Computed values

| Crystal | Symmetry | Case | Theory | Remark | Result |
|---|---|---|---|---|---|
| a-Si3N4 slab terminated by NH2 (4.3 nm⁻²) and NH (4.3 nm⁻²) | - | full inhibitor layer of butyltrihydroxysilane (bound by Si(nBu)(OH)3 + NH2* → SiC4H11O3* + NH3), A = 1.16 nm², θ = 3.4 molecules nm⁻² | r2SCAN+rVV10 | one patch of a glass that a learned potential made; the slab has a lower form | highest occupied level of the slab relative to vacuum -5.67 eV; LUMO energy of the slab relative to the vacuum level -1.53 eV |
| gas-phase reaction Ti(C5Me5)F3 → Ti(C5Me5)F2 + F | - | - | PBE0-D3(BJ) | - | initial-state Ti-F bond length for the ligand that is lost 1.784 Å; total Mayer-Wiberg bond order to the leaving ligand 0.80; reciprocal of the compliance constant of the bond that breaks 374 N/m; Q_Bader(L), L = leaving ligand, reactant geometry -0.67 e; electronic bond dissociation energy without fragment relaxation 576 kJ mol⁻¹ |
| a-InGaZnO4 obtained at a quenching rate of 270 K ps⁻¹ | - | O atom (neighbours Ga at 1.86 Å (which has 4 O), Zn at 2.05 Å (5 O), Ga at 2.06 Å (3 O), In at 2.36 Å (5 O); 2.63 Å from the defect) at an O vacancy (charge 0; the missing O was bonded to 2 In, 1 Ga and 1 Zn; nearest metals Ga at 1.5 Å, Zn at 2.2 Å, In at 2.3 Å, In at 2.8 Å and Ga at 3.3 Å) | r2SCAN meta-GGA | not checked against measurements; a learned potential made the glass; with the core hole its sign may differ | initial-state oxygen 1s core-electron binding energy minus its mean value in the film without defects 0.30 eV; initial-state chemical shift of the O 1s XPS binding energy from the same atom's defect-free value 0.86 eV |
| amorphous 1:1:2 indium-gallium-zinc oxide | - | O atom (neighbours Zn at 1.94 Å (which has 3 O), Zn at 1.99 Å (3 O), In at 2.25 Å (6 O), In at 2.26 Å (5 O); 2.8 Å from the defect) at an O vacancy (charge +1; the missing O was bonded to 1 In, 1 Ga and 2 Zn; nearest metals Zn at 1.7 Å, Zn at 2.0 Å, In at 2.3 Å, Ga at 2.9 Å and Ga at 3.7 Å) | HSE06 on r2SCAN geometries | a learned potential made the glass; this form is never the stable one in HSE06 | s-orbital spin population in the atom's PAW sphere 0.007 electrons; p contribution to the atom's net spin in its projector augmented-wave (PAW) sphere 0.054 electrons |
| gas-phase reaction GaH2F → GaH + HF | - | - | PBE0-D3(BJ) | - | modulus of the imaginary harmonic frequency of the transition structure 1331 cm-1; length of the Ga-H bond being cleaved at the first-order saddle point 1.621 Å; length of the Ga-F bond being cleaved at the first-order saddle point 2.047 Å; forming F-H bond length in the transition state 1.311 Å |
| amorphous HfO2 film surface with an areal OH density of 6.7/nm² | - | bis(ethylcyclopentadienyl)ruthenium adsorbed on a full inhibitor layer of trimethoxy(propyl)silane (bound by Si(nPr)(OMe)3 + H* → SiC5H13O2* + CH4O; 2.5 per nm²), less one molecule per cell,, supercell area of 1.19 nm² | rev-vdW-DF2//r2SCAN+rVV10 | not checked against measurements; one patch of a glass that a learned potential made | molecular E_ads, negative for exothermic adsorption -0.90 eV |
| gas-phase ligand-exchange reaction NiCl2 + Si2H6 → NiHCl + SiH3SiH2Cl | - | - | ωB97X-D3(BJ) | - | length of the newly formed Ni–H bond in the first product 1.52 Å; MBO(Ni–H) for the new bond in the first product 0.96; q_Ni (Hirshfeld, product 1) 0.42 e; length of the new silicon–chlorine bond in the second reaction product 2.06 Å; Mayer bond order between the newly bonded Si and Cl atoms in the second product 1.11; Hirshfeld partial charge on Si at the reaction center of the second product 0.25 e |
| H loss from CF3CH2OH⁺ to give CF3CHOH⁺ in the gas phase | - | parent molecule: 2,2,2-trifluoroethanol | ωB97M-V//ωB97X-D3(BJ) | not checked against measurements | dissociation energy D_0 1.25 eV |
| dried amorphous SiO2, with strained, exposed Si and 1.4 free OH per nm² | - | reaction aniline → NHPh* + H* (by N-H scission, opening one of the surface's Si-O bonds), 1.45 nm² cell | r2SCAN+rVV10 | one patch of a glass that a learned potential made; the slab has a lower form | net Bader charge of the reacting O atom at the TS -1.57 e; net Bader charge of the reacting Si atom at the TS 3.29 e; net Bader charge of the reacting N atom at the TS -1.44 e; net Bader charge of the reacting H atom at the TS 0.56 e |
| bare Co(0001) surface | - | reaction SiMe3* → SiMe2* + Me* (further dissociation; following SiMe3(NMe2) → SiMe3* + NMe2*; the grafted Si is bonded to three Co of the surface), surface supercell of 0.84 nm² | RPBE//r2SCAN+rVV10 | not checked against measurements | barrier height 0.56 eV; reverse reaction barrier 0.22 eV |
| SiMe3(NHSiMe3) adsorbed on Si(111), with one H on each top Si atom | - | coverage 0.87 per nm², intact | RPBE-D3//r2SCAN+rVV10 | not checked against measurements | E_ad (negative values indicate attraction to the surface) -0.45 eV |
| clean RuAl(110) with adsorbed HfCl4 | - | coverage 1.00 per nm², reacted: split into HfCl3 (on Al and Ru) and Cl (on Al and Ru), 1 Hf-Cl bond opened | r2SCAN+rVV10 | this method missed its lab check; other products may be lower | reactive adsorption energy relative to the gas-phase molecule (negative = exothermic) -2.67 eV |
| V_O with added Cl near the a-SiO2/a-InGaZnO4 interface (model 2) | - | 5.7 Å from interface 1 on the amorphous SiO2 side | HSE06 hybrid DFT | one site in one model; this method missed its lab check | isotropic Si-29 hyperfine coupling constant of the atom with the largest spin density, charge state 0 -1189.5 MHz |
| AlSb (aluminum antimonide) | F-43m, cubic | Ca_Al at the (111) intrinsic stacking fault, defect charge of -1 | r2SCAN (VASP) | - | Bader charge of Ca at the site nearest the fault plane 1.4 e; closest calcium–antimony contact at the position nearest the plane of the fault 2.973 Å; off-site shift Δr(Ca) at the site closest to the fault 0.08 Å; net atomic charge of Ca from Bader analysis, far from the fault 1.4 e; minimum Ca–Sb distance far from the fault plane 2.962 Å; distance of the Ca atom from its ideal site in the bulk-like region far from the fault 0.04 Å |
| bare Ru(0001) surface | - | inhibitor layer of butyltrihydroxysilane (bound by Si(nBu)(OH)3 → SiC4H11O3* + ½ H2), A = 1.57 nm², θ = 0.6 molecules nm⁻² | r2SCAN+rVV10 | - | mean oxygen-ruthenium bond length to the surface 2.20 Å; average Bader charge on each molecule's largest adsorbed fragment -0.58 e; difference in cell dipole moment, inhibited minus uninhibited surface (positive if its positive end points outward) 0.48 e Å |
| Y-doped polar orthorhombic (Pca2_1) Hf0.5Zr0.5O2 with Y on 6.25% of cation sites, compensating vacancies on 1.56% and uncompensated vacancies on 3.12% of the O sites | - | zero stress, single Hf15Zr15Y2O61 SQS, single domain, axis 1 ∥ long axis, axis 3 ∥ P (fluorite reference) | GGA-PBEsol | not checked against measurements | elastic tensor component C44 78 GPa; elastic tensor component C55 75 GPa; elastic tensor component C66 108 GPa |
| phosphosilicate glass (PSG) with P:Si = 1:8 (Si32P4O74 model) | - | one Cl2 molecule, bottleneck geometry for a single cell: centre to nearest atom of the empty glass 2.17 Å, ring composition 8 Si, 1 P and 9 O, shortest guest–glass separation Cl···O 2.72 Å | PBE0-D3(BJ) on r2SCAN+rVV10 geometries | not checked against measurements; the glass is a bond-switching model | E_a for permeation (highest transition state on the easiest route through the glass vs. the free gas) 1.21 eV; E_a for diffusion (highest transition state on the easiest route through the glass vs. the most stable site) 1.59 eV |
| SiCl3* on Si-terminated TaSi2(10-12) | - | - | rev-vdW-DF2 | - | adsorbate net charge from Bader charge analysis -0.48 e; ΔΦ upon adsorption (1 adsorbate per 1.53 nm²) 0.57 eV; maximum harmonic vibrational wavenumber of the adsorbate 479 cm-1 |
| amorphous Ga-Zn oxide (Ga:Zn = 2:1) | - | Ga atom (bonded to 4 O at 1.82 to 1.93 Å) (the lower in coupling of 2 such), defect-free, quenched sample 2 | r2SCAN meta-GGA | such values missed their lab check; a learned potential made the glass | C_Q (e²qQ/h) of ⁷¹Ga 23.1 MHz; asymmetry parameter η of the electric field gradient tensor 0.85 |
| bilayer-stepped 4H-SiC(0001), otherwise H-saturated | - | reaction SiH2(g) + CH3* → CH2(SiH3)* (insertion in a surface bond) at a surface C atom at a step's edge, adjacent C-H group, surface supercell of 2.62 nm² | HSE06-D3(BJ)//r2SCAN+rVV10 | not checked against measurements; a structure isn't fully relaxed | adsorption energy before reaction (negative if bound) -0.91 eV; energy change on going from the separated reactants to the product -2.46 eV |
| anatase TiO2 with 1 Lu for Ti and 1 F for O in 8 formula units | - | lowest arrangement found, stress-free, space group Cmm2, the ideal anatase cell's axes a ≤ b, single domain at 0 K and fixed strain | DFT-LDA | the same calculation in r2SCAN+rVV10 missed its lab check | dielectric constant along b between fields of ±1 MV/cm 77.8; ΔP_b from 0 to 1 MV/cm (E ∥ b) 6.80 μC cm⁻²; energy-storage density W at E = 1 MV/cm (E ∥ b) 3.24 J/cm³ |
| the aqueous cleavage of the Ge-F bond of [GeF4-F]⁻ by water | - | 3 further explicit waters, in pure water, associative path | r2SCAN-D4/SMD//B3LYP-D4 | this method missed its lab check | maximum Gibbs energy rise from the reactants or any minimum to a later transition state at 25 °C 61.0 kJ mol⁻¹; per-bond log10 TST rate (rate in s⁻¹) in water alone at T = 25 °C 2.1 |
| bare Cu(100) | - | ordered monolayer of the phosphonic acid C6H7O3P (R-PO(OH)2 → RPO3* + H2, R = phenyl), 5.26 molecules per nm², 2 per cell | optB88-vdW on rev-vdW-DF2 geometries | this kind of calculation missed its lab check; such changes were mostly too negative; noisy by about 0.05 eV | work-function modification Δϕ due to the coating -0.04 eV |
| gas-phase reaction Hf(N(CH3)2)3Cp + SiH3NHSiH3 → Hf(N(SiH3)2)(N(CH3)2)3 + CpH | - | second reactant: a molecular model of an imide bridge; surface modeled: silicon nitride | r2SCAN-D4//ωB97X-D3(BJ) | not checked against measurements | 298 K reaction enthalpy 45.9 kJ mol⁻¹ |
| gas-phase reaction Cd(OH) → Cd + OH | - | - | a collision-limit estimate on ωB97M(2)//PBE0-D3(BJ) | not checked against measurements | upper limit of log10 k∞ (k∞ in s⁻¹) at 200 °C -0.9; upper limit of log10 k∞ (k∞ in s⁻¹) at 300 °C 1.8; upper limit of log10 k∞ (k∞ in s⁻¹) at 400 °C 3.7 |
| Al3 Ni2 Y1 | P6/mmm, hexagonal | at the r2SCAN equilibrium geometry | r2SCAN + spin-orbit coupling | - | (ρ₀λ)_a, constant mean free path 19.5 ×10⁻¹⁶ Ω m²; product of bulk resistivity and electron mean free path for current along c, with constant mean free path 14.1 ×10⁻¹⁶ Ω m²; resistivity × mean free path (constant MFP, based on direction-averaged conductivity) 17.3 ×10⁻¹⁶ Ω m² |
| aqueous conversion of [Zn(C7H6N2)(OH)(H2O)2]⁺ (tetrahedral, singlet, ligand bound by 1 ring N, protonated at ring N) to [Zn(C7H6N2)(OH)(H2O)3]⁺ (trigonal bipyramidal, singlet, ligand bound by 1 ring N, protonated at ring N) | - | balanced by liquid water; ligand, in any protonation state: benzimidazole | LC-ωPBE-D3(BJ)/SMD//B3LYP-D4 with no outer waters | not checked against measurements | standard Gibbs energy change at 25 °C 10.4 kJ mol⁻¹ |
| amorphous In2O3 | - | In atom (with a share of the trapped electrons; neighbours O at 2.11, 2.11, 2.17 and 2.22 Å; nearest metal In at 3.11 Å; 1.99 Å from the defect) at an O vacancy (charge 0; the missing O was bonded to 4 In; nearest metals In at 2.0 Å, In at 2.0 Å, In at 2.4 Å, In at 2.7 Å and In at 4.0 Å) | LAK on r2SCAN geometries | such values missed their lab check, which had only other elements; a learned potential made the glass; it may ionize in a larger cell; the sign means little, as η is near 1 | ¹¹⁵In NMR quadrupolar coupling parameter C_Q 81 MHz; asymmetry parameter η of the electric field gradient tensor 0.96 |
| loss of one H atom from adsorbed CH3CH2C(O)CHCCHCH to the Ir(211) surface, leaving CH3CH2C(O)CHCCHC* and H* | - | - | RPBE//rev-vdW-DF2 | - | energy barrier for the surface reaction from the adsorbed initial state 1.01 eV |
| gas-phase dissociative electron attachment e⁻ + IrMe(CO) → Ir(CO) + CH3⁻ | - | - | B2GP-PLYP-D3(BJ)//ωB97X-D3(BJ) | not checked against measurements | E_th (thermochemical, 0 K) 2.47 eV |
| outward diffusion of C at the Ni/Si-terminated NiSi(111) surface | - | axes b < a < c, 1.3 C atoms/nm², from its most stable site up to 2.15 Å deep to that on the surface | r2SCAN+rVV10 + harmonic transition-state theory on rescaled rev-vdW-DF2 geometries and vibrations | not checked against measurements; a host atom moved far off its site; the saddle leads to a state with a displaced host atom | log₁₀ rate constant (s⁻¹) at 200 °C 4.6; log₁₀ rate constant (s⁻¹) at 300 °C 6.1; log₁₀ rate constant (s⁻¹) at 400 °C 7.1 |
| reaction MoI4(g) + 4/3 SiH3CH3(g) → Mo(s) + 4/3 SiI3CH3(g) + 2 H2(g) | - | - | RPBE//rev-vdW-DF2 | this method missed its lab check, putting depositions too far uphill | ΔE_el for the reaction -1.42 eV; Δ_rG at 200 °C, p_i = 1 bar for every gas -1.79 eV; Δ_rG at 300 °C, p_i = 1 bar for every gas -1.85 eV; Δ_rG at 400 °C, p_i = 1 bar for every gas -1.92 eV |